DFT results

Crystal; Space group; Theory; Result
lithium monoboride; #194; r2SCAN meta-GGA; r2SCAN resistivity of a square wire of width 8 nm at room temperature 8.8 μΩ cm
TiCuGaSi; #47; r2SCAN meta-GGA; r2SCAN resistivity of a square wire of width 8 nm at room temperature 20.3 μΩ cm
BaSnH; Cmcm; r2SCAN meta-GGA; r2SCAN resistivity of a square wire of width 8 nm at room temperature 46.7 μΩ cm
Ti₂ZnB₂; #65; r2SCAN meta-GGA; r2SCAN resistivity of a square wire of width 8 nm at room temperature 26.0 μΩ cm
Pt₂CuIn; #139; r2SCAN meta-GGA; r2SCAN resistivity of a square wire of width 8 nm at room temperature 12.4 μΩ cm
Ti₂B₂C; #194; r2SCAN meta-GGA; r2SCAN resistivity of a square wire of width 8 nm at room temperature 29.2 μΩ cm
dihafnium silicide; #140; r2SCAN meta-GGA; r2SCAN resistivity of a square wire of width 8 nm at room temperature 21.6 μΩ cm
La₃TlN; #221; r2SCAN meta-GGA; r2SCAN resistivity of a square wire of width 8 nm at room temperature 58.9 μΩ cm
Rh2P; Fm-3m; r2SCAN meta-GGA; r2SCAN resistivity of a square wire of width 8 nm at room temperature 15.9 μΩ cm
MgTiRh₂; #225; r2SCAN meta-GGA; r2SCAN resistivity of a square wire of width 8 nm at room temperature 72.7 μΩ cm
L10 titanium aluminide; -; r2SCAN meta-GGA; "r2SCAN resistivity of a square wire of width 8 nm at room temperature 22.5 μΩ cm; κel(300 K) 43 W/m-K"
tantalum phosphide; #187; r2SCAN meta-GGA; r2SCAN resistivity of a square wire of width 8 nm at room temperature 36.7 μΩ cm
Ni₃CdInS₂; #166; r2SCAN meta-GGA; r2SCAN resistivity of a square wire of width 8 nm at room temperature 26.3 μΩ cm
Pt₂Be₂Si; #156; r2SCAN meta-GGA; r2SCAN resistivity of a square wire of width 8 nm at room temperature 25.3 μΩ cm
Ta3ReTc2; P4/mmm; r2SCAN meta-GGA; r2SCAN resistivity of a square wire of width 8 nm at room temperature 22.2 μΩ cm
Li3Pt3H4; Pmmm; r2SCAN meta-GGA; r2SCAN resistivity of a square wire of width 8 nm at room temperature 4.9 μΩ cm
purple plague (AuAl2); Fm-3m; r2SCAN meta-GGA; "r2SCAN resistivity of a square wire of width 8 nm at room temperature 16.3 μΩ cm; κel(300 K) 122 W/m-K"
Rh₂CdIn; #225; r2SCAN meta-GGA; r2SCAN resistivity of a square wire of width 8 nm at room temperature 24.5 μΩ cm
SrNiCuAs2; I-4m2; r2SCAN meta-GGA; r2SCAN resistivity of a square wire of width 8 nm at room temperature 46.9 μΩ cm
CaZnSi; #187; r2SCAN meta-GGA; r2SCAN resistivity of a square wire of width 8 nm at room temperature 48.9 μΩ cm
Ca2CdIn; Fm-3m; r2SCAN meta-GGA; r2SCAN resistivity of a square wire of width 8 nm at room temperature 29.5 μΩ cm
Ta₂MoRe; #225; r2SCAN meta-GGA; r2SCAN resistivity of a square wire of width 8 nm at room temperature 15.7 μΩ cm
BaMg₂Si₂; #139; r2SCAN meta-GGA; r2SCAN resistivity of a square wire of width 8 nm at room temperature 124.4 μΩ cm
LiNi2Si; Fm-3m; r2SCAN meta-GGA; r2SCAN resistivity of a square wire of width 8 nm at room temperature 15.2 μΩ cm